Simulation summary

Task: estimate the HSE06 result for LaScSi2O7 (space group C2).
Answer: calculated band gap 6.57 eV